At the PBEsol level, CaGeIr2Ti(1 0 0) [I-4m2, #119] (8.1 Å thick layer) shows a WF of 3.8 eV.